{"formula": "ZrF4 (β polymorph), (100) surface", "case": "top Zr atom (originally bonded to 6 F) carrying 1 PMe3, A = 1.54 nm² per surface cell", "xc": "r2SCAN+rVV10", "net Bader charge on the Zr atom [e]": 2.78, "net Bader charge of all ligands [e]": 0.27, "outward shift of the Zr atom [Å]": 0.06, "length of the shortest bond between Zr and a surface atom [Å]": 2.08, "number of bonds anchoring the zirconium atom to the surface that remain": 5}
{"formula": "ZrF4 (β polymorph), (100) surface", "case": "top Zr atom (originally bonded to 6 F) carrying 2 THF, A = 1.54 nm² per surface cell", "xc": "r2SCAN+rVV10", "net Bader charge on the Zr atom [e]": 2.88, "net Bader charge of all ligands [e]": 0.23, "outward shift of the Zr atom [Å]": 0.17, "length of the shortest bond between Zr and a surface atom [Å]": 2.08, "number of bonds anchoring the zirconium atom to the surface that remain": 5}